Simulation summary

Mo2CoNi [I4/mmm]
functional: HSE
computed band gap: 0.0 eV

BiU<sub>2</sub>SbTe<sub>2</sub> [P2<sub>1</sub>/m], periodic 2/2 multilayer
functional: GGA-PBEsol
density: 10.77 g/cm³
mean distance to the nearest neighbour: 3.086 Å
lattice constant a: 8.609 Å
lattice constant b: 4.293 Å
lattice constant c: 8.864 Å
β of the conventional cell: 90.01 °